tetragonal La3Ti2N3O4 (I-4m2, No. 119), biaxial ε∥ = -1.5%, (001) plane by DFT (PBE) -> mean electron effective mass 0.44 m_e
Bi2S3 (bismuth sulfide), two-dimensional structure, with the lattice vectors of Bi2Se3 by DFT (PBE) -> mean distance to the nearest neighbour 2.824 Å, height between the outermost atoms 6.401 Å, mean distance from the S site to its first shell of neighbours 2.901 Å